Simulation summary

At the r2SCAN ΔSCF on r2SCAN+rVV10 geometries level, a surface Ga atom (bonded to 3 F and 3 O; 1.5 Å below the adsorbate-free surface's top heavy atom) beside reacted SiMe3Cl (split into C3H9Si (on F) and Cl (on Ga)) on fluorinated β-Ga2O3(010), with 2.9 terminal F and 8.7 bridging F per nm² (coverage 0.73 per nm²) (remark: its lab check passed, but had no case like this; the surface is metastable, as it has a lower form; other products may be lower) shows a binding energy offset of the gallium 2p3/2 photoemission peak from the substrate's own peak of -0.12 eV, an initial-state part of BE(Ga 2p3/2) − BE(substrate Ga 2p3/2) of -0.60 eV and a screening component of the substrate-referenced gallium 2p3/2 binding-energy shift of 0.48 eV.
At the HSE06 ΔSCF on r2SCAN+rVV10 geometries level, a Ga atom (in a molecule with no bond to the surface; bonded to C) of intact adsorbed GaMe on silanol-terminated SiO2 (α-cristobalite, (101) face) with 4.9 single ≡Si–OH sites per nm² (coverage 0.61 per nm²) (remark: not checked against measurements; at best metastable, as a reacted form is lower) shows a core-level Ga 2p3/2 binding-energy shift (relative to Ga bonded to C in gaseous GaMe) of -1.59 eV.
According to HSE06 ΔSCF on r2SCAN+rVV10 geometries, a surface Ga atom (bonded to 3 As, and to N of the adsorbate; 0.1 Å below the adsorbate-free surface's top heavy atom; one of 2 alike) beside the adsorbed product of the step Ti(NMe2)4 → Ti(NMe2)3* + NMe2* on bare (110) face of GaAs (coverage 0.74 per nm²) (remark: its lab check passed, but had no case like this; the product may have lower forms) has a binding energy offset of the gallium 2p3/2 photoemission peak from the substrate's own peak of -0.20 eV.